r²SCAN+rVV10 predicts that the reaction Br(g) → Br(surface) on Br-adsorbed NiSi(010) (3.5 atoms/nm² on the bare surface, Pnma setting with b shortest) (lateral cell area of 1.13 nm²) (remark: not checked against measurements; a rebuilt layer, which a real surface needn't reach; the starting surface has a lower form) has an average reaction energy from zero to this coverage of -3.27 eV.
PBEsol ΔSCF on r²SCAN geometries predicts that F on O's site next to interstitial H in HfZrO4 (space group Pc) (polar orthorhombic phase, Hf and Zr in alternate (001) planes, charge -2, on the O site with 2 Zr at 2.04 to 2.16 Å and 1 Hf at 2.13 Å, atom: Zr with 1 H at 1.92 Å, 6 O at 2.16 to 2.88 Å and 1 F at 2.24 Å, 1.9 Å from the defect) (remark: such values missed their lab check, which had only other elements) has a Zr 3d core-level shift relative to the perfect crystal of -1.72 eV.
r²SCAN on HSE06 geometries predicts that Cr_Ga in indium gallium zinc oxide InGaZnO4 (space group P2/m) (Ga and Zn ordered in rows, charge 0, spin 3/2, about Cs symmetry, nucleus: O with 1 Cr at 1.90 Å, 2 Zn at 1.98 Å and 1 Ga at 2.14 Å, 1.9 Å from the atom with the most spin) has an oxygen-17 quadrupole coupling constant (QCC) of -2.45 MHz and a ∫(ρ↑ − ρ↓) dV over the atom's Voronoi cell of 0.033 electrons.
HSE06 predicts that interstitial N in 3C-SiC (space group F-43m) (3C polytype, charge +2, spin 1/2, about C2v symmetry, nucleus: Si with 3 C at 1.83 to 1.86 Å and 1 N at 1.85 Å, 1.85 Å from the atom with the most spin, mean of 2 alike) has a ∫(ρ↑ − ρ↓) dV over the atom's Voronoi cell of -0.001 electrons, an atomic s spin population ρs (PAW sphere) of -0.001 electrons, an atomic p spin population ρp (PAW sphere) of -0.004 electrons and a d-projected spin magnetization within the atom's PAW sphere of 0.003 electrons.
LAK on r²SCAN geometries gives an In atom (bonded to 6 O; 2.56 Å from the defect) at interstitial H (charge +1; as a hydroxyl; nearest metals Ga at 2.4 Å, In at 2.5 Å, Zn at 2.6 Å, In at 2.6 Å and Zn at 3.0 Å) in amorphous In-Ga-Zn oxide (In:Ga:Zn = 2:1:1) (remark: such values missed their lab check, which had only other elements; a learned potential made the glass; the sign means little, as η is near 1) an indium-115 quadrupolar coupling C_Q of 179 MHz.
HSE06 predicts that Ba_Hf in monoclinic HfO2 (space group P21/c) (net spin moment: 1 μB for charge -1, 0 μB for charge -2) (remark: one charge is never the lowest (negative U); the host also self-traps holes; such barriers missed their lab check, and real ones can be far lower) has a Marcus barrier height for hole trapping at the defect with charge -2 of 0.00 eV.
r²SCAN on r²SCAN+rVV10 geometries gives a surface Zn atom (bonded to 3 O, and to Br of the adsorbate; 1.4 Å below the adsorbate-free surface's top heavy atom; one of 2 alike) beside reacted HBr (split into Br (on Zn) and H (on O)) on ZnO(0001) (wurtzite, hydroxylated, 5.6 bridging OH/nm²) (coverage 0.92 × 10¹⁴ cm⁻²) (remark: the slab has an unscreened polarization field; other products may be lower) a Bader charge on Zn in the ground state of 1.22 e, a Bader charge on Zn in the core-hole state, including the charge of the hole of 1.77 e and a spread of the Zn 2p3/2 initial-state shifts across like atoms (highest minus lowest) of 0.17 eV.
DD-r²SCAN predicts that Hf_i in diamond cubic Si (space group Fd-3m) (net spin moment: 2 μB for charge +2, 3 μB for charge +1) (remark: the spin is unsure; such barriers missed their lab check, and real ones can be far lower) has an activation barrier for capture of an electron at charge +2, Marcus model of 1.93 eV and a Marcus barrier height for hole trapping at the defect with charge +1 of 0.14 eV.
rev-vdW-DF2 gives H2O adsorbate on the clean (111) surface of iridium (non-dissociative adsorption, θ = 0.98 nm⁻²) a length of the shortest adsorbate-to-surface O-Ir bond of 2.29 Å.
RPBE//rev-vdW-DF2 gives the CH2NH2/W(110) adsorption system (remark: the same calculation in rev-vdW-DF2 missed its lab check) a ΔE_form with CH4, NH3 and H2 gases as the energy reference of 0.68 eV.
r²SCAN+rVV10 gives the reaction CH3* + H* → CH4(g) (recombinative desorption) at two top atoms that surface each other across a trough (Ga-CH3 and As-H) on otherwise clean (110)-oriented GaAs surface (1.35 nm² slab cell) (remark: not checked against measurements) a reaction energy including product desorption of -0.57 eV, an energy change of reaction up to the adsorbed products of -0.75 eV and an energy of desorption of the gaseous product of 0.18 eV.
rev-vdW-DF2 predicts that the CH3C(C)CHCC/Ru(0001) adsorption system has a d(C_ads–Ru_surf), shortest of 1.97 Å and a d_max(C-C) within the adsorbate of 1.51 Å.
LDA predicts that wurtzite-type Al0.75Sc0.25N with calcium substituted on 2.08% and hafnium on 2.08% of the cation sites (zero external stress, random alloy modelled by one Al34Sc12HfCaN48 SQS) has a c-axis longitudinal acoustic velocity with piezoelectric stiffening of 8.72 km/s.
transition-state theory on r²SCAN+rVV10 gives the reaction O-[C5H10F3Si]* + Ru(EtCp)2 → O-Ru(EtCp)* + [C5H10F3Si]EtCp (Ru(EtCp)2 = bis(ethylcyclopentadienyl)ruthenium) at a full inhibitor layer of (dimethylamino)dimethyl(3,3,3-trifluoropropyl)silane (bound by SiMe2(C2H4CF3)(NMe2) + H* → SiC5H10F3* + C2H7N; 0.7 per nm²) on model SiOCH: methylated a-SiO2, 2.8 Si-CH3 nm⁻², 1.4 OH nm⁻² (supercell area 1.45 nm², p_gas = 10 Pa) (remark: not checked against measurements; a higher saddle may lie on the way; from a constrained structure, not a true saddle; one patch of a glass that a learned potential made; the slab may have a lower form; with estimated vibrations) a log10 of the net rate per site in s⁻¹ at 150 °C, ignoring competing reactions of -39.5, a log10 of the net rate per site in s⁻¹ at 250 °C, ignoring competing reactions of -31.1 and a log10 of the net rate per site in s⁻¹ at 350 °C, ignoring competing reactions of -25.5.
r2SCAN gives Ga on Al's site in alpha-Al2O3 (space group R-3c) (charge -2, Ga relaxed off the site) a smallest eigenvalue of the on-site force-constant matrix of Ga of 5.1 eV/Å², an intermediate principal value of the onsite force-constant tensor Φii of the gallium atom of 12.1 eV/Å² and an on-site IFC of Ga (stiffest axis) of 12.1 eV/Å².
r2SCAN predicts that an O atom (bonded to 2 In, 1 Ga and 1 Zn; 3.95 Å from the defect) at interstitial H (charge -1; as H on metal; nearest metals In at 1.9 Å, In at 1.9 Å, In at 2.5 Å, In at 2.8 Å and Zn at 3.3 Å) in a-In–Ga–Zn–O with cation ratio In:Ga:Zn = 5:1:3 (remark: not checked against measurements; a learned potential made the glass; usually not the lowest form at this charge; without the cell's charged background, about 0.2 eV higher per unit of positive charge; with the core hole its sign may differ) has an O 1s binding energy shift in the initial-state approximation, relative to the O mean in the pristine film of 0.07 eV and an initial-state contribution to the O 1s binding energy shift, referenced to the same atom with no defect present of -0.01 eV.